Simulation summary

Calculations on CuPtSe2 (space group Immm) with r2SCAN+rVV10 yield a formation energy of -0.20 eV/atom.

With r2SCAN, we obtain for Y2Ti3B2 (space group Pmmn, no. 59) a formation energy of -0.41 eV/atom.

Calculations on RuIrTaSe6 (space group P-1, no. 2) with r2SCAN+rVV10 yield a formation energy of -0.60 eV/atom.

Calculations on BaMo2O6 (space group C2/m, no. 12) with r2SCAN yield a formation energy of -2.46 eV/atom.

Calculations on Cu3VS3 (space group R-3, no. 148) with r2SCAN+rVV10 yield a formation energy of -0.53 eV/atom.

Calculations on CaBi2SnO8 (space group P2, no. 3) with r2SCAN yield a formation energy of -1.54 eV/atom.

Calculations on A-site-ordered perovskite LaMn3Cr4O12 with r2SCAN yield a formation energy of -2.52 eV/atom.

In experiments on NiSi (Pnma), the formation enthalpy is -89.6 kJ/mol (298 K). Calculations on NiSi (space group C2/m, no. 12) with r2SCAN yield a formation energy of -0.45 eV/atom.

Calculations on Y2Cu5Bi (space group Pmm2) with r2SCAN yield a formation energy of -0.39 eV/atom.

Calculations on FeWCl6 (space group Pmma, no. 51) with r2SCAN+U+rVV10 yield a formation energy of -1.02 eV/atom.

Calculations on LaPd3 (space group P63/mmc, no. 194) with r2SCAN yield a formation energy of -0.78 eV/atom.

With r2SCAN+rVV10, we obtain for In2HfGeTe6 (space group P3, no. 143) a formation energy of -0.50 eV/atom.

Calculations on Fe4O5 (space group Cmcm, no. 63) with r2SCAN+U yield a formation energy of -1.54 eV/atom.

With r2SCAN, we obtain for HfTaIr6 (space group Fm-3m, no. 225) a formation energy of -0.83 eV/atom.

Calculations on Mn2InCrS6 (space group C2/m, no. 12) with r2SCAN+rVV10 yield a formation energy of -0.87 eV/atom.

With r2SCAN, we obtain for SrIrO3 (space group Cmcm, no. 63) a formation energy of -1.85 eV/atom.

With r2SCAN, we obtain for Zr7C2 (space group R-3m, no. 166) (no spin) a formation energy of -0.44 eV/atom.

Calculations on NiZrWN4 (space group P4122, no. 91) (no spin) with r2SCAN yield a formation energy of -0.61 eV/atom.

With r2SCAN+U, we obtain for K2LaTi2OsO9 (space group P-3m1, no. 164) a formation energy of -2.74 eV/atom.

Calculations on Zn2ZrS4 (space group Pnnm, no. 58) with r2SCAN+rVV10 yield a formation energy of -1.26 eV/atom.

Calculations on Y2AgCuO4 (space group P-1, no. 2) with r2SCAN yield a formation energy of -2.53 eV/atom.

Calculations on ZrMn6Ge5Sb (space group P-6m2, no. 187) with r2SCAN yield a formation energy of -0.23 eV/atom.

With r2SCAN+U, we obtain for SrNiHf2O6 (space group Pm, no. 6) a formation energy of -3.23 eV/atom.

With r2SCAN, we obtain for Pd2HfO6 (space group C2/m, no. 12) a formation energy of -1.51 eV/atom.